Simulation summary

Crystal & System & Method & Remark & Bader charge on the reacting Ru atom in the transition state [e] & Bader charge on the reacting C atom in the transition state [e] & Bader charge on the reacting H atom in the transition state [e] \\
\hline
clean Ru(0001) & reaction HfCp(NMe2)3 → C11H22HfN3* + H* (by C-H scission; HfCp(NMe2)3 = (cyclopentadienyl)tris(dimethylamido)hafnium) at a full inhibitor layer of pivalic acid (bound by tBuCOOH → C5H9O2* + ½ H2; 3.8 per nm²), less one molecule per cell,, 1.57 nm² cell & r²SCAN+rVV10 & an unconfirmed saddle; the inhibitors move aside, over an unknown barrier & 0.07 & -0.26 & -0.03 \\